First-principles data

| formula | case | theory | remark | log10 of the forward rate constant in s⁻¹ (200 °C) | log10 of the forward rate constant in s⁻¹ (300 °C) | log10 of the forward rate constant in s⁻¹ (400 °C) |
|---|---|---|---|---|---|---|
| the reaction Rh(EtCp)(chd)* → Rh(EtCp)* + chd* on Rh(211) precovered with 1.1 (EtCp) per nm² | 1.78 nm² cell, chd: 1,3-cyclohexadiene | harmonic transition-state theory on optB88-vdW//rev-vdW-DF2 | the same calculation in rev-vdW-DF2 missed its lab check on clean surfaces' barriers; an adsorbate's ring lies on the surface, and has nearly left its metal; DFT didn't follow the whole path; may be too fast, as any rise to the separated fragments isn't counted | 12.0 | 12.4 | 12.6 |